PBEsol + Landauer transport gives the CsCl-type NiAl(110)–O–CsCl-type NiAl(110) junction with 3.4 O atoms per nm² (from bottom to top, no twist between close-packed directions) (remark: the same calculation in r2SCAN missed its lab check on sharp joins of pure metals; an idealized interface) an ASR (area-specific resistance) of 0.880 fΩ m², a mean electron reflection probability of 47.6 % and a Landauer G/A of 0.5406 ×10¹⁵ S/m². harmonic transition-state theory on rev-vdW-DF2 gives the elementary step Al(CH$_2$CHCH$_2$)(C$_2$H$_5$)$_2$* → Al(CH$_2$CHCH$_2$)(C$_2$H$_5$)* + C$_2$H$_5$* on CoAl(110) with mixed Al/Co termination (remark: this method missed its lab check on barriers; a bond is so stretched that an adsorbate may be little more than its pieces; close to its periodic image, so may depend on the cell's size; the barrier may be far too high, as the path may not begin at the reactant's lowest pose; the path may not begin at the reactant's pose) a log10 of the forward rate constant in s⁻¹ at 200 °C of 7.9, a log10 of the forward rate constant in s⁻¹ at 300 °C of 8.4 and a log10 of the forward rate constant in s⁻¹ at 400 °C of 8.8. r2SCAN+rVV10//rev-vdW-DF2 gives SiHOH* dissociation into OH* and SiH* on W(110) (remark: not checked against measurements) an energy of reaction with all species adsorbed separately of -0.28 eV. DFT-r2SCAN gives Ru on In's site in bixbyite In2O3 (space group Ia-3) (in its lowest form at each charge) (remark: the supercell may bias an open shell's anisotropy; not checked against measurements) a min. slope of formation energy vs. (001) biaxial tensile strain across orientational variants of the defect, q = +1, E$_F$ = VBM of 42 meV/%, a maximum dE_f/dε over defect orientations for biaxial tensile strain in the (001) plane, q = +1, E$_F$ at the VBM of 70 meV/%, a minimum ∂E$_{form}$/∂ε over orientations, uniaxial tension along [110] with lateral relaxation, charge state +1, Fermi level at E$_v$ of 16 meV/% and a maximum strain derivative of the defect formation energy over orientations, uniaxial tension along [110], charge state +1, Fermi level at the VBM of 29 meV/%.